Within SCAN, tungsten at the molybdenum position in wulfenite (MoPbO4) (1 in 4) (remark: doubtful: it includes the strain energy of another functional's geometry) is found to have a substitutional energy of -0.29 eV.